Within r2SCAN+rVV10, the reaction O-[C3H9Si]* + MoO2Cl2 → O-MoO2Cl* + [C3H9Si]Cl at a full inhibitor layer of (dimethylamino)trimethylsilane (bound by SiMe3(NMe2) + H* → SiC3H9* + C2H7N; 3.1 per nm²) on hydroxylated (1̄11) surface of monoclinic HfO₂ with terminal and bridging OH coverages of 2.3 and 2.3 nm⁻², respectively (1.31 nm² supercell) (remark: not checked against measurements; an unconfirmed saddle) is found to have a transition-state energy referenced to the reactants at infinite separation of 0.44 eV and a surface reaction barrier starting from the adsorbed state of 0.83 eV.